Computed values

compound; symmetry; system; theory; result
Nb5Pb; Cmmm; +1% biaxial strain in the (010) plane; LDA; density of electronic states g(E) within roughly 0.2 eV on either side of the Fermi level 0.877 states/eV per atom
monoclinic SrAg2SnS3Se; P21, #4; -; MN15; calculated band gap 2.6 eV